| formula | space group | theory | mean first-shell distance at the Cu site [Å] |
|---|---|---|---|
| Cu$_{3}$Ni$_{2}$ | No. 12 | DFT-PBEsol | 2.551 |